DFT results

| Formula | Symmetry | System | Functional | PBEsol energy relative to the mixture of competing phases [meV atom⁻¹] |
|---|---|---|---|---|
| Ti₅Ta₃N₈ | Im-3m, cubic | compare: mixture | PBEsol against the same mixture relaxed again | 78 |
| Ta₆In₃C₄ | P-6m2, hexagonal | compare: mixture | PBEsol against the same mixture relaxed again | 21 |
| SrCu2O2 | I41/amd | compare: mixture | PBEsol against the same mixture relaxed again | 25 |
| Sc₆FePd₂ | P-62m, hexagonal | compare: mixture | PBEsol against the same mixture | 56 |
| Zn₁₄AuHf₁₃O₄₂ | P1, triclinic | compare: mixture | PBEsol against the same mixture relaxed again | 93 |
| K₂HgSnS₄ | I-42m, tetragonal | compare: mixture | PBEsol against the same mixture relaxed again | -3 |
| NiZr₈As₄Te₈ | R-3m, rhombohedral | compare: mixture | PBEsol against the same mixture relaxed again | 23 |
| YIrSi | Pnma, orthorhombic | compare: mixture | PBEsol against the same mixture relaxed again | -36 |
| KTi₄GeO₂Te₂ | P4/mmm, tetragonal | compare: mixture | PBEsol against the same mixture relaxed again | 43 |
| HfTi2O6 | Fddd | compare: mixture | PBEsol against the same mixture relaxed again | 28 |
| GaTiV₂N₂ | P6₃/mmc, hexagonal | compare: mixture | PBEsol against the same mixture relaxed again | -21 |
| NbPS | Immm, orthorhombic | compare: mixture | PBEsol against the same mixture | 38 |
| Cs₃LaF₆ | Ia-3, cubic | compare: mixture | PBEsol against the same mixture relaxed again | 18 |
| Mo₅OsSi₁₂ | C2/m, monoclinic | compare: mixture | PBEsol against the same mixture relaxed again | 52 |
| Zr₆Os₄Hg₃ | I4/mmm, tetragonal | compare: mixture | PBEsol against the same mixture relaxed again | 14 |
| CaTi₂Ta₄N₁₀ | Cm, monoclinic | compare: mixture | PBEsol against the same mixture relaxed again | 49 |